Computed values

compound & space group & case & functional & result \\
\hline
rhombohedral La$_2$FeZnO$_6$ & R$\bar{3}$ & - & PBEsol & average DOS within approximately ±0.2 eV of the Fermi level 0.562 states/eV per atom; degree of spin polarisation around E$_F$ -99.96 %; maximum spin magnetic moment on a single atom 1.571 μB \\
cubic Mg$_3$La & Fm$\bar{3}$m & - & r²SCAN-L & average DOS within approximately ±0.2 eV of the Fermi level 0.470 states/eV per atom; Fermi-surface average of v$_F$ 5.810 10⁵ m/s \\
tetragonal Hf$_2$Sn$_2$O & P4/mmm & - & LAK & average DOS within approximately ±0.2 eV of the Fermi level 0.349 states/eV per atom \\
tetragonal Ag$_5$SnSb & P4/mmm & - & LDA & average DOS within approximately ±0.2 eV of the Fermi level 0.282 states/eV per atom \\
nisbite (NiSb$_2$) & - & - & HSE03 & average DOS within approximately ±0.2 eV of the Fermi level 0.368 states/eV per atom \\
orthorhombic Cd$_3$S$_2$Se & Immm & - & LDA & average DOS within approximately ±0.2 eV of the Fermi level 0.201 states/eV per atom \\
tetragonal CaGeC & P4/nmm & - & LDA & average DOS within approximately ±0.2 eV of the Fermi level 0.294 states/eV per atom \\
tetragonal NbNiGe & I4/mmm & - & optB86b-vdW & average DOS within approximately ±0.2 eV of the Fermi level 0.714 states/eV per atom; E − E(P4/nmm) -0.18 meV per atom \\
orthorhombic W$_2$PtRu & Amm2 & - & PBEsol & average DOS within approximately ±0.2 eV of the Fermi level 0.858 states/eV per atom; modulus of rigidity (Hill average) 134.2 GPa; Hill-averaged Young's modulus 353.8 GPa; VRH Poisson's ratio 0.318; longitudinal wave velocity of the polycrystalline aggregate 5.199 km s⁻¹; transverse sound velocity v$_t$ of the polycrystalline aggregate 2.686 km s⁻¹ \\
rhombohedral LaAuGe$_2$ & R$\bar{3}$m & - & HSE12s & average DOS within approximately ±0.2 eV of the Fermi level 0.198 states/eV per atom; Fermi-surface average of v$_F$ 5.913 10⁵ m/s; modulus of rigidity (Hill average) 29.25 GPa; Hill-averaged Young's modulus 79.02 GPa; elastic modulus C$_{11}$ 150.9 GPa; elastic modulus C$_{12}$ 69.33 GPa \\
A15 Ti$_3$Ir & - & +3.6% biaxial strain in the (001) plane & MS-PBEl & average DOS within approximately ±0.2 eV of the Fermi level 1.096 states/eV per atom; strain energy per atom 13.42 meV per atom; mean in-plane stress σ$_∥$ (positive = tensile) 4.815 GPa \\
trigonal SrCaZn$_2$Si$_2$ & P$\bar{3}$m1 & - & MS2 & average DOS within approximately ±0.2 eV of the Fermi level 0.202 states/eV per atom \\